GGA-PBEsol predicts that an atomically thin sheet of MoS₂ (molybdenum disulfide) (strained -1.6% along both in-plane axes) has a frequency of the lowest Γ-point optical mode (negative values denote imaginary frequencies) of 288.3 cm⁻¹.

MACE-MPA-0 (machine-learned potential) gives monoclinic hafnium tungsten oxide HfWO₄ (Pc) (+0.5% biaxial strain parallel to (001)) a strain energy E_s of 0.477 meV atom⁻¹ and a direction-averaged in-plane stress σ_ip (positive for tension) of 1.369 GPa.